With r2SCAN+rVV10, we obtain for the ligand transfer F* + TiCl4 → Cl* + TiFCl3, which hands Cl to a top Sn atom (originally bonded to 6 F; already with 2 Cl in place of as many F) on SnF4 (001) (1.65 nm² surface cell) a length of the newly formed Cl-Sn bond in the product of 2.49 angstrom.